Within r2SCAN meta-GGA, Sr3VPO8 [R3m] (at 5 GPa) is found to have a theoretical minimum direct energy gap of 4.406 eV.

cubic PdScAs [No. 216] was studied in HSE06 hybrid DFT, where its theoretical minimum direct energy gap equals 1.097 eV and its directional harmonic mean hole mass ⟨1/m$_h$*⟩⁻¹ equals 0.176 m0.

Ti2N2O [I4/mmm] (on the lattice of Hf2N2O) was studied in MS2, where its theoretical minimum direct energy gap equals 1.411 eV.

tetragonal ZnHg$_2$Se$_2$Te [No. 119] was studied in HSE06 hybrid DFT, where its theoretical minimum direct energy gap equals 0.313 eV and its directional harmonic mean hole mass ⟨1/m$_h$*⟩⁻¹ equals 0.078 m0.

Within DFT (PBEsol), tetragonal Be$_4$CsP$_3$ [No. 123] (under 16 GPa) is found to have a theoretical minimum direct energy gap of 0.292 eV.

AlAsO4 [P21] was studied in PBEsol+D3(BJ), where its theoretical minimum direct energy gap equals 4.367 eV.

Within HSE06 hybrid DFT, tetragonal ZnCd$_2$MgSe$_4$ [No. 111] is found to have a theoretical minimum direct energy gap of 2.141 eV and a directional harmonic mean hole mass ⟨1/m$_h$*⟩⁻¹ of 0.349 m0.

cubic PbOsNbLi [No. 216] (same cell size and shape as LiNbOsSn) was studied in HSE03, where its theoretical minimum direct energy gap equals 1.742 eV.

Within HSE06 hybrid DFT, tetragonal AuLaOS [No. 129] is found to have a theoretical minimum direct energy gap of 1.329 eV.

Within HSEsol, monoclinic MgCa$_2$Te$_3$ [No. 9] is found to have a theoretical minimum direct energy gap of 3.485 eV.

Experimentally, SiC (3C, F-43m) has a smallest direct gap of 6.0 eV (298 K). Within r2SCAN0, 27R-SiC [No. 160] is found to have a theoretical minimum direct energy gap of 5.277 eV.

MgZnSeTe [Cc] was studied in r2SCAN meta-GGA, where its theoretical minimum direct energy gap equals 2.373 eV.